Compound & Space group & Case & Functional & Cubic force at classical thermal amplitudes (% of harmonic) & Four-phonon share of heat-carrying phonon scattering in per cent & off-diagonal contribution to lattice thermal conductivity in percent \\
\hline
magnesium orthosilicate & P$\bar{3}$m1, no. 164 & at 300 K & r2SCAN & 13 & 7 & 5 \\